DFT results

cubic barium selenide (100) deposited on orthorhombic calcium chloride (010) by r2SCAN+rVV10 => work of interfacial separation 0.27 J m⁻², shortest nearest-neighbour distance across the interface 2.99 angstrom, dipole-induced potential shift at the interface -1.39 eV
H as an interstitial at the interface of TiN(111) on 4H-SiC(0001), 3.05×10¹⁴ per cm² by HSE (remark: the contact is strongly strained; an idealized interface; the same calculation in r2SCAN failed its lab check on Si and Ge) => interstitial impurity energy in bulk 4H-SiC relative to the main interface site 2.03 eV, ΔE (interface interstitial minus main interface site) 0.00 eV, energy change on moving from the main interface site to an interstitial site in the interior of TiN 1.04 eV
hafnium oxide (101) (tetragonal zirconia structure) covered by lead(111) by r2SCAN+rVV10 with HSE06 band edges => n-type Schottky barrier height 1.91 eV
orthorhombic strontium carbonate (001) deposited on tetragonal barium orthoplumbate (112) by r2SCAN+rVV10 => work of interfacial separation 0.87 J m⁻², shortest nearest-neighbour distance across the interface 2.37 angstrom, dipole-induced potential shift at the interface -1.33 eV
largely disordered IrSr on a-HfO2 by r²SCAN (remark: a learned potential made the glass; this method failed its lab check) => effective work function 3.487 eV
zinc-blende zinc telluride (110)/pyrochlore lanthanum zirconate (110) by r2SCAN+rVV10 with HSE06 band edges => hole barrier from ZnTe into La2Zr2O7 2.58 eV, electron barrier from La2Zr2O7 into ZnTe -0.93 eV
hexagonal Nb3S4(10-10)/trigonal hafnium disulfide (0001) interface by r2SCAN+rVV10 with HSE06 band edges (remark: this method failed a lab check: a barrier's change between two metals on one substrate) => n-type Schottky barrier height 0.25 eV, p-type Schottky barrier height 1.60 eV
Er5Ga3 on germanium(100) by r²SCAN => specific interface energy γ_i -1.51 J m⁻²